formula	space group	functional	result
rhombohedral K4BeP2	No. 166	Boltzmann equation in r2SCAN+rVV10	proportion of κL due to wave-like phonon tunnelling at 300 K (Boltzmann equation, r2SCAN) 9.15 %; anisotropy factor κ_lat(max)/κ_lat(min) at T = 300 K from the BTE with the r2SCAN meta-GGA 1.15; lattice thermal conductivity along the least conductive direction at 300 K (BTE, r2SCAN) 1.51 W/m·K; mean phonon Γ/ω at 300 K (r2SCAN BTE) 3.98 %; average κ_lat (r2SCAN+vdW, 300 K) 1.67 W/m·K
monoclinic distrontium silicate	-	Boltzmann equation in r2SCAN	proportion of κL due to wave-like phonon tunnelling at 300 K (Boltzmann equation, r2SCAN) 23.87 %; maximum-to-minimum directional phonon thermal conductivity ratio at 300 K from the r²SCAN functional 1.54; minimum over directions of the r2SCAN lattice thermal conductivity (LTC) at 300 K 1.48 W/m·K; r2SCAN average phonon linewidth-to-frequency ratio at 300 K 3.2 %; isotropic average of the lattice thermal conductivity tensor at 300 K (Boltzmann transport, r2SCAN meta-GGA) 1.81 W/m·K
tetragonal YZnAsO	No. 129	Boltzmann equation in r2SCAN	proportion of κL due to wave-like phonon tunnelling at 300 K (Boltzmann equation, r2SCAN) 2.99 %; anisotropy factor κ_lat(max)/κ_lat(min) at T = 300 K from the BTE with the r2SCAN meta-GGA 2.16; lattice thermal conductivity along the least conductive direction at 300 K (BTE, r2SCAN) 3.04 W/m·K; mean phonon Γ/ω at 300 K (r2SCAN BTE) 2.40 %; mean phonon thermal conductivity at 300 K calculated with the r2SCAN functional 5.39 W/m·K
monoclinic RbCuHfTe3	No. 11	Boltzmann equation in r2SCAN	proportion of κL due to wave-like phonon tunnelling at 300 K (Boltzmann equation, r2SCAN) 25.21 %; anisotropy factor κ_lat(max)/κ_lat(min) at T = 300 K from the BTE with the r2SCAN meta-GGA 2.76; lattice thermal conductivity along the least conductive direction at 300 K (BTE, r2SCAN) 0.27 W/m·K; mean phonon Γ/ω at 300 K (r2SCAN BTE) 6.29 %; isotropic average of the lattice thermal conductivity tensor at 300 K (Boltzmann transport, r2SCAN meta-GGA) 0.49 W/m·K; r2SCAN orientationally averaged lattice thermal conductivity κ_lat for 20 nm grains at 300 K 0.382 W/m·K